Calculated properties

Task: estimate the HSE06 on r²SCAN geometries result for an O atom (bonded to 1 Ga and 2 Zn at 1.87 to 1.95 Å) in a-InGaZnO4 (cooling rate 3 K/ps) (sample 8, generated by quenching, no defect introduced) (remark: such values missed their lab check; a learned potential made the glass).
Answer: quadrupole coupling C_Q of ¹⁷O -3.89 MHz

Task: estimate the HSE06 on r²SCAN geometries result for an O atom (bonded to 2 In and 1 Ga; 2.92 Å from the defect) at an O vacancy holding one H (charge +1; as H on metal; the missing O was bonded to 3 In and 1 Ga; nearest metals In at 1.9 Å, In at 2.5 Å, In at 2.6 Å, Ga at 2.7 Å and Zn at 3.0 Å) in amorphous indium gallium zinc oxide with an atomic ratio of In:Ga:Zn = 1:2:1 (remark: such values missed their lab check; a learned potential made the glass; includes a lasting rearrangement of the glass).
Answer: quadrupole coupling C_Q of ¹⁷O 4.52 MHz